r²SCAN+rVV10 gives CmSeI (space group Pmmn, no. 59) a Cm–Se nearest-neighbor distance of 2.89 angstrom and a Cm–I nearest-neighbor distance of 3.09 angstrom.

r2SCAN meta-GGA predicts that the Ag-Ga-Al compound Ag3GaAl2 (space group Pmmn, no. 59) has an Ag–Al nearest-neighbor distance of 2.73 angstrom and an Ag–Ga nearest-neighbor distance of 2.78 angstrom.

r2SCAN meta-GGA predicts that B2 S6 Sn1 Sr1 (space group R-3, no. 148) has a B–S nearest-neighbor distance of 1.81 angstrom, a Sn–S nearest-neighbor distance of 2.58 angstrom and a Sr–S nearest-neighbor distance of 2.99 angstrom.

r2SCAN meta-GGA gives the Sc-Ni-Pt-In compound Sc5Ni2PtIn2 (space group P4/mbm, no. 127) a Sc–Ni nearest-neighbor distance of 2.55 angstrom, a Sc–Pt nearest-neighbor distance of 2.81 angstrom and a Ni–In nearest-neighbor distance of 2.99 angstrom.